Computed values

* amorphous InGaZnO4, O atom (neighbours Zn at 2.02 Å (which has 4 O), In at 2.20 Å (6 O), In at 2.23 Å (5 O), In at 2.31 Å (6 O); 2.59 Å from the defect) at an O vacancy holding one H (charge -1; as H on metal; the missing O was bonded to 2 In and 2 Zn; nearest metals In at 2.0 Å, Zn at 2.0 Å, In at 2.5 Å, Zn at 2.8 Å and Ga at 3.6 Å): r²SCAN (remark: not checked against measurements; a learned potential made the glass; it may ionize in a larger cell; metals trap two of the electrons, and in HSE06 such forms are almost never as stable as charge +1; without the cell's charged background, about 0.2 eV higher per unit of positive charge; with the core hole its sign may differ) O 1s XPS binding energy shift (initial-state approximation) referenced to the mean of all O sites in the defect-free film 0.12 eV, initial-state contribution to the O 1s binding energy shift, referenced to the same atom with no defect present 0.39 eV